| Crystal | System | Method | Remark | Bond length Zr-N [Å] | Shortest bond length Zr-O (to the surface) [Å] | Longest bond length Zr-O (to the surface) [Å] | Height above the adsorbate-free surface's top heavy atom [Å] |
|---|---|---|---|---|---|---|---|
| am-SiO2 with a surface OH concentration of 4.1 per nm² | Zr atom (in C2H6NZr; bonded to N, and to 4 O of the surface) of the adsorbed product of the step O-H* + (O)2Zr(NMe2)2* → (O)3Zr(NMe2)* + HNMe2 (earlier: Zr(NMe2)4 binds at O-H and loses NMe2 as HNMe2, then the grafted group loses NMe2 as HNMe2 to another O-H), coverage 0.69 per nm² | r²SCAN+rVV10 | one small patch, and a learned potential made the glass; the surface is metastable, as it has a lower form; the product may have lower forms | 1.99 | 2.03 | 2.36 | 0.1 |